{"formula": "diffusion of the pair of substitutional Si and a vacancy on Ni sites along the Σ7 (321)[-111] symmetric tilt grain boundary in CsCl-type NiAl", "xc": "DFT (PBEsol)", "remark": "not checked against measurements; a path might leave an antisite behind; the defect's lowest form includes an antisite, and might come apart", "lowest activation energy for migration along the boundary minus that in the bulk [eV]": -0.40, "migration barrier in the easiest direction minus the bulk's, plus the segregation energy [eV]": -1.60}